{"compound": "tetragonal La₄YS₄", "space_group": "I4/m", "method": "r2SCAN+rVV10", "resistivity × MFP, worst axis [×10⁻¹⁶ Ω m²]": 21.9}